crystal; space group; case; functional; remark; result
Hf3ZrCN3; R3m; (11-20) surface, 8.1 Å film; PBE; -; density of electronic states g(E) within roughly 0.2 eV on either side of the Fermi level 0.469 states/eV per atom
Ni2Cu3(100) surface; C2/m; thickness t = 10.8 Å; PBEsol; doubtful; density of electronic states g(E) within roughly 0.2 eV on either side of the Fermi level 0.955 states/eV per atom
Zr2TiSSe5; Cm; ultrathin sheet, 2 layers thick; PBE+D3(BJ); doubtful; density of electronic states g(E) within roughly 0.2 eV on either side of the Fermi level 0.108 states/eV per atom
HfOs; Pm-3m; (110) surface, 11.4 Å film; PW91; -; density of electronic states g(E) within roughly 0.2 eV on either side of the Fermi level 0.615 states/eV per atom
tetragonal WSi2; I4/mmm; (100) surface, 9.7 Å film; WC; -; density of electronic states g(E) within roughly 0.2 eV on either side of the Fermi level 0.523 states/eV per atom
Ti2Ga; -; film, in (10-10) orientation,, ~8 Å thick, outermost Ga replaced by Sn; r2SCAN; -; "density of electronic states g(E) within roughly 0.2 eV on either side of the Fermi level 0.860 states/eV per atom; spin polarization ratio near the Fermi energy -10.16 %; highest spin magnetic moment among all atomic sites 0.537 Bohr magnetons"
YAlGe(010) surface; Cmcm; thickness t = 10.3 Å; PBE; doubtful; density of electronic states g(E) within roughly 0.2 eV on either side of the Fermi level 0.392 states/eV per atom
Pd6Ge2Si(10-10) surface; P-62m; thickness t = 5.8 Å; PBE; -; density of electronic states g(E) within roughly 0.2 eV on either side of the Fermi level 0.362 states/eV per atom
rutile MoO2; P42/mnm; (001) surface, 5.4 Å film; PBEsol; -; density of electronic states g(E) within roughly 0.2 eV on either side of the Fermi level 0.276 states/eV per atom
PdNiSi4(11-20) surface; R-3m; thickness t = 3.9 Å; rev-vdW-DF2; -; density of electronic states g(E) within roughly 0.2 eV on either side of the Fermi level 0.376 states/eV per atom
PtCoOSe(11-20) surface; R3m; thickness t = 7.7 Å; PBE; -; density of electronic states g(E) within roughly 0.2 eV on either side of the Fermi level 0.713 states/eV per atom
TiTaGe2; Amm2; -; r2SCAN; -; "density of electronic states g(E) within roughly 0.2 eV on either side of the Fermi level 0.420 states/eV per atom; mean magnitude of the group velocity on the Fermi surface 6.476 10⁵ m/s"
YPt2Si2; P4/nmm; (100) surface, 8.4 Å film; PBE; doubtful; density of electronic states g(E) within roughly 0.2 eV on either side of the Fermi level 0.343 states/eV per atom
Ti3In; -; (0001) film, about 7 Å thick, with Hf for the outermost In; PBE; -; "density of electronic states g(E) within roughly 0.2 eV on either side of the Fermi level 1.677 states/eV per atom; spin polarization ratio near the Fermi energy 16.83 %; highest spin magnetic moment among all atomic sites 0.522 Bohr magnetons"
Pd2AuSn2(11-20) surface; P3m1; thickness t = 8.9 Å; PBEsol; -; density of electronic states g(E) within roughly 0.2 eV on either side of the Fermi level 0.455 states/eV per atom
GaAl2; C2/m; (001) surface, 18.8 Å film; PBE; -; density of electronic states g(E) within roughly 0.2 eV on either side of the Fermi level 0.454 states/eV per atom
TaS2; R-3m; ultrathin sheet, number of layers: 1; RPBE; -; density of electronic states g(E) within roughly 0.2 eV on either side of the Fermi level 0.492 states/eV per atom
Au; -; film, in (311) orientation,, ~9 Å thick, outermost Au replaced by Al; PBE; -; density of electronic states g(E) within roughly 0.2 eV on either side of the Fermi level 0.370 states/eV per atom
LiIn(110) surface; Pm-3m; thickness t = 9.4 Å; r2SCAN; doubtful; density of electronic states g(E) within roughly 0.2 eV on either side of the Fermi level 0.252 states/eV per atom
LaCu2Ge2; I4/mmm; -; rev-vdW-DF2; -; density of electronic states g(E) within roughly 0.2 eV on either side of the Fermi level 0.274 states/eV per atom
β-brass (CuZn); Pm-3m; (110)-oriented surface, thickness t = 10.3 Å; PBEsol; doubtful; density of electronic states g(E) within roughly 0.2 eV on either side of the Fermi level 0.343 states/eV per atom
Au2Cu2InSn; I4mm; (100) surface, 8.0 Å film; LDA; -; density of electronic states g(E) within roughly 0.2 eV on either side of the Fermi level 0.369 states/eV per atom
rock salt TiC(110) surface; -; thickness t = 6.1 Å; PBEsol; -; density of electronic states g(E) within roughly 0.2 eV on either side of the Fermi level 0.241 states/eV per atom
Ge2SbAuTe5; P3m1; -; PBEsol; -; density of electronic states g(E) within roughly 0.2 eV on either side of the Fermi level 0.626 states/eV per atom
Na2AgSn; P63/mmc; (10-10) surface, 4.2 Å film; PBE; doubtful; density of electronic states g(E) within roughly 0.2 eV on either side of the Fermi level 0.403 states/eV per atom
orthorhombic PtSi(001) surface; -; thickness t = 6.0 Å; r2SCAN; -; density of electronic states g(E) within roughly 0.2 eV on either side of the Fermi level 0.500 states/eV per atom
dhcp Al; P63/mmc; (0001) surface, 11.6 Å film; PBE+D3; -; density of electronic states g(E) within roughly 0.2 eV on either side of the Fermi level 0.465 states/eV per atom
SnSi2; I4/mmm; -; PBE; -; "density of electronic states g(E) within roughly 0.2 eV on either side of the Fermi level 0.456 states/eV per atom; mean magnitude of the group velocity on the Fermi surface 12.43 10⁵ m/s"
NiCu5; -; film, in (010) orientation,, ~11 Å thick, outermost Cu replaced by Au; PBEsol; -; density of electronic states g(E) within roughly 0.2 eV on either side of the Fermi level 0.373 states/eV per atom
PtGe2; Pnnm; -; LDA; -; density of electronic states g(E) within roughly 0.2 eV on either side of the Fermi level 0.353 states/eV per atom
TiMoN2; P-3m1; -; PBE; doubtful; density of electronic states g(E) within roughly 0.2 eV on either side of the Fermi level 0.294 states/eV per atom
FeRh2Sb; I4/mmm; -; PBE; -; "density of electronic states g(E) within roughly 0.2 eV on either side of the Fermi level 0.733 states/eV per atom; mean magnitude of the group velocity on the Fermi surface 3.191 10⁵ m/s; spin polarization ratio near the Fermi energy -50.29 %; highest spin magnetic moment among all atomic sites 2.901 Bohr magnetons"